KBaCrO3I in P4/nmm was studied in r2SCAN+rVV10, where its volume equals 19 Å3/atom.